Compound; Symmetry; Case; Method; Nearest F–Mo separation [Å]; off-centre shift of fluorine relative to its lattice site [Å]
Mo; Im-3m, No. 229; Ti-F pair (Ti on Mo's site and F off-centre on a vacant Mo site), supercell of 108 sites, pair distance 3.79 Å, ideal sites 4.46 Å apart, 2 shared host neighbours, F with 5 neighbouring Mo; DFT-r2SCAN; 2.20; 1.03